## CdGeSe3 [R3m, rhombohedral], 2D sheet, 3L
rVV10 results
computed bandgap energy: 0.00 eV

## AlInS3 [R3c, rhombohedral]
revPBE results
remark: doubtful: it includes the strain energy of another functional's geometry
ΔH_mix relative to Al2S3 (R-3c) and In2S3 (R-3c): 33.20 meV atom⁻¹

## TiSiC2 [P63mc, hexagonal]
DFT (LDA) results
remark: doubtful: it includes the strain energy of another functional's geometry
ΔE_f: -0.07 eV atom⁻¹

## Ni6AuCu2Sn3 [P-3m1], (10-10) surface, 10.9 Å film
DFT-PBEsol results
work function Φ: 4.65 eV